Simulation summary

According to DFT (r2SCAN), a Mg_Ga-Hf_Ga pair in β-Ga2O3 (charge 0, on the Ga site with 6 O at 1.94 to 2.07 Å, atom: Hf with 6 O at 1.97 to 2.19 Å, part of the defect) has a Bader charge of Hf (ground state) of 2.64 e.
According to r²SCAN on r²SCAN+rVV10 geometries, a surface Hf atom (bonded to 4 O and 2 F, and to N of the adsorbate; 0.9 Å below the adsorbate-free surface's top heavy atom) beside reacted trisilylamine (split into H6NSi2 (on Hf) and SiH3 (on O)) on monoclinic HfO2(001) after fluorination, with 7.6 F atoms/nm² in bridge sites (coverage 0.95 per nm²) (remark: one of several forms of this termination; the surface is metastable, as it has a lower form; other products may be lower) has a Bader charge of Hf (ground state) of 2.67 e and a Bader charge of Hf (with the core hole, counting its charge) of 2.79 e.
According to DFT (r2SCAN), vacancy-mediated Hf diffusion in ScAl (Pm-3m) (on Sc's site, paired with a vacancy of Sc) has a Bader charge of Hf (in the lowest state) of 0.57 e, a magnetic moment of Hf (in the lowest state) of 0 μB, a relaxation volume (in the lowest state) of -12.3 Å³, a shortest Hf-Al distance (in the lowest state) of 2.88 Å and a shortest Hf-Sc distance (in the lowest state) of 3.29 Å.
According to r²SCAN on r²SCAN+rVV10 geometries, a Hf atom (bonded to 4 N, and to N of the surface) of intact adsorbed Hf(NMe2)4 on clean (10-10) surface of β-Si3N4 (coverage 0.76 per nm²) (remark: at best metastable, as a reacted form is lower; a bond of the surface opens) has a Bader charge of Hf (ground state) of 2.32 e.
At the r²SCAN on r²SCAN+rVV10 geometries level, a Hf atom (bonded to 2 H and 12 C) of intact adsorbed HfCp2Me2 on dehydrated amorphous SiO2 surface exposing strained silicon atoms and bearing 1.4 free OH groups per square nanometer (coverage 0.69 per nm²) (remark: one small patch, and a learned potential made the glass; the surface is metastable, as it has a lower form; partly dissociated, with a bond stretched by over 18%; at best metastable, as a reacted form is lower) shows a Bader charge of Hf (ground state) of 2.11 e, a Bader charge of Hf (with the core hole, counting its charge) of 1.97 e and an adsorbate's gain of Bader electrons with the core hole (which overstates the charge transfer) of 0.11.
At the r²SCAN on r²SCAN+rVV10 geometries level, a Hf atom (bonded to 4 Cl, and to 2 N of the surface) of intact adsorbed HfCl4 on bare GaN(10-10) (coverage 1.01 per nm²) (remark: less sure, as electrons probably drifted into a level that the hole pulls down) shows a Bader charge of Hf (with the core hole, counting its charge) of 2.31 e and an adsorbate's gain of Bader electrons with the core hole (which overstates the charge transfer) of 0.63.